First-principles data

hexagonal ordered Ga0.5Al0.5S in P-6m2 / r2SCAN+D3(BJ) / E_f: -0.94 eV per atom
monoclinic ordered Cu2Al0.5In0.5S3 in Cm, uniaxial [001] strain of -1% / r2SCAN meta-GGA / unit-cell edge length a: 6.513 angstrom / unit cell dimension b: 11.41 angstrom / lattice parameter c: 6.460 angstrom / density: 4.310 g/cc / average nearest-neighbor distance ⟨dNN⟩: 2.275 angstrom / shortest center-to-vertex distance in the Cu coordination polyhedron: 2.245 angstrom